With DLPNO-CCSD(T)/CBS//B3LYP-D4 plus ωB97M-V/SMD solvation, we obtain for the breaking of the Si-O bond in a cluster model of SiO$_{2}$, Si(OSiH$_{3}$)(OH)$_{2}$-OH, on reaction with HF in the aqueous phase (with 3 extra explicit water molecules and 1 M etchant, via an associative route) (remark: this method missed its lab check) an effective activation Gibbs energy at 25 °C (maximum rise above the lowest preceding minimum, reactants included) of 65.7 kJ/mol and a per-bond log10 TST rate (rate in s⁻¹) for 1 M etchant at T = 25 °C of 1.3.
Calculations on an O atom (neighbours Ga at 1.90 Å (which has 3 O), Zn at 1.96 Å (4 O), Zn at 1.97 Å (4 O), Zn at 2.13 Å (3 O); 2.84 Å from the defect) at an O vacancy holding one H (charge 0; as H on metal; the missing O was bonded to 2 Ga and 2 Zn; nearest metals Ga at 1.6 Å, Ga at 1.7 Å, Zn at 2.1 Å, Zn at 2.4 Å and Zn at 2.9 Å) in amorphous Ga-Zn oxide (Ga:Zn = 1:1) with LAK on r2SCAN geometries (remark: a learned potential made the glass; this form is never the stable one in HSE06) yield a spin-up minus spin-down s-electron count in the atomic PAW sphere of 0.011 electrons and a p-electron spin moment of the atom within its PAW sphere of 0.073 electrons.
With r2SCAN + one-dimensional multiphonon theory with HSE06 coupling, we obtain for substitutional Te in elemental silicon-I (spin-polarized, total moment 1 μB at charge state +1 and 0 μB at charge state 0) (remark: other routes probably dominate; such values missed their lab check badly, and real capture can be far faster) a direct MPE electron capture cross section at 300 K (initial charge +1) of 8.4e-15 cm².
Calculations on tantalum at the Σ17 (530)[001] symmetric tilt boundary of bcc Mo (areal solute density 1/0.87 nm⁻²) with RPBE (remark: only its sign in r2SCAN was checked against measurements) yield a Rice-Wang ΔW$_{sep}$ per solute, most favorable free-surface site on either side of the fracture (< 0 embrittling) of 0.09 eV.
Calculations on a Zn atom (bonded to 4 O at 1.97 to 2.12 Å) in low-density amorphous InGaZnO$_{4}$ (5.24 g/cm³) (pristine structure from quench run 6) with r2SCAN with semicore states (remark: such values missed their lab check; a learned potential made the glass) yield a C_Q(⁶⁷Zn) of 35.6 MHz.
With ωB97M-V//ωB97X-D3(BJ), we obtain for the gas-phase ion-pair formation e⁻ + C6F12O → i-C3F7⁻ + CF3CF2CO⁺ + e⁻ (parent molecule: perfluoro(2-methyl-3-pentanone)) (remark: not checked against measurements) a 0 K thermochemical threshold energy of 9.18 eV.
With LDA, we obtain for polar Pca2₁ HfO$_{2}$ containing Mg on 3.12% of cation sites together with compensating O-site vacancies on 1.56% of O sites ((001) thin film under -3% biaxial strain, one quasirandom Hf$_{31}$MgO$_{63}$ supercell) (remark: not checked against measurements) a lattice constant a of 5.019 Å, a b lattice parameter of 4.826 Å and a lattice constant c of 5.118 Å.
With r2SCAN+rVV10//rev-vdW-DF2, we obtain for dissociation of adsorbed CCCHCCF into CCCHCC* and F* on Al-terminated θ-CuAl$_{2}$(001) (remark: the same calculation in rev-vdW-DF2 missed its lab check) a reaction barrier measured from the adsorbed reactant of 0.50 eV.